Crystal, Space group, Case, Method, Bulk modulus [GPa]
FeMnPd, P3m1, -, SevenNet-0 (machine-learned potential), 194
In2AlPSb2, P3m1, -, PBE+D4, 52
rock salt tin arsenide, Fm-3m, -, PET-MAD-S 1.6 (machine-learned potential), 69
AlN4Ti3, R-3m, -, MACE-MPA-0 (machine-learned potential), 237
AlGa5N6, Cm, -, GFN1-xTB (tight binding), 98
CMoNZr, R3m, -, PET-MAD-S 1.6 (machine-learned potential), 264
GeNi2Si, Pmn21, -, PET-OMat-S (machine-learned potential), 148
HfO8SiZr2, C222, -, MACE-MPA-0 (machine-learned potential), 177
S3SeZr2, P3m1, -, PET-OMAD-S+D3(BJ) (machine-learned potential), 47
Al2RhRu, Fm-3m, same cell size and shape as RuCoAl2, r2SCAN meta-GGA, 291
O4RuTi, P21/c, -, MACE-MPA-0 (machine-learned potential), 246
GeO8SiSn2, C2/m, -, SevenNet-0 (machine-learned potential), 216